Calculated properties

formula; case; method; remark; result
amorphous SiO₂ with 4.1×10¹⁴ F atoms/cm²; "etch step (*O)SiF3 + H(g) → *O• + SiHF3(g) (H• breaking the last Si-O back bond, from the Si side; once the site has reacted with 2 HF), Si site, starting bonds (Å): F 1.56, F 1.57, F 1.57, O 1.60, cell 1.45 nm²"; HSE06-D3(BJ)//r2SCAN+rVV10; "not checked against measurements; one patch of a glass that a learned potential made; one site of one small amorphous model; other bonds change too; the surface is metastable, as it has a lower form"; "reaction energy (from the separated reactants to the separated products) 2.26 eV; reaction energy (from the separated reactants to the adsorbed products, before desorption) 1.78 eV; desorption energy of the gaseous product 0.48 eV"
amorphous HfO₂ surface with OH at an areal density of 6.7 nm⁻²; "O atom (in C4H10O3P; bonded to H and P; donating an H bond to O) of reacted BuPO3H2 (split into C4H10O3P (on Hf) and H (on O)), surface concentration Γ = 0.42 nm⁻²"; HSE06 ΔSCF on r2SCAN+rVV10 geometries; "not checked against measurements; one small patch, and a learned potential made the glass; other products may be lower"; core-level O 1s binding-energy shift (relative to O bonded to H and P in gaseous BuPO3H2) -2.51 eV
corundum (aluminium oxide); Ga_{Al}–La_{Al}, charge +1, spin 1/2, about C1 symmetry, nucleus: Al with 6 O at 1.79 to 2.04 Å, 2.0 Å from the atom with the most spin; DD-PBE0 on HSE06 geometries; the isotropic part lacks core polarization; "isotropic ²⁷Al hyperfine coupling a -13.2 MHz; axial ²⁷Al hyperfine coupling b (A∥ = a + 2b) 0.63 MHz"